Task: estimate the HSE result for a vacancy–O defect pair (VB–ON) in c-BN (charge +1, spin 3/2, about C3v symmetry, nucleus: B with 4 N at 1.53 to 1.57 Å, 1.53 Å from the atom with the most spin, mean of 6 alike) (remark: a state with opposed spins is lower; not HSE06's ground state).
Answer: CQ(¹¹B) 0.25 MHz, EFG asymmetry parameter η 0.56, Voronoi spin population of the atom -0.006 electrons, s-projected spin magnetization within the atom's PAW sphere -0.005 electrons and PAW-sphere p spin population of the atom -0.014 electrons